Computed values

When Rh(C2H4)2Cp adsorbed on Rh(211) is calculated with rev-vdW-DF2 (remark: some starts fell apart, so it may be short-lived), the shortest bond from adsorbate Rh to surface Rh is 2.71 Å, the shortest bond from adsorbate C to surface Rh is 2.11 Å, the longest Rh-C bond length within the adsorbate is 2.20 Å and the longest C-C bond length within the adsorbate is 1.49 Å.